Computed values

nonpolar o-phase (Pbcn) ZrO2 (100) film with 6 layers of metal ions and vacuum on both sides, 1 O removed from each face of the 29 Å² slab cell with 2 F added for each one, indexed using cell edges of 5.0, 5.6 and 5.2 Å by one-shot HSE06 on r²SCAN+rVV10 orbitals and geometries (remark: not checked against measurements) => polymorph energy of the bulk from which the slab was cut, measured from the monoclinic (P21/c) bulk 108.6 meV per cation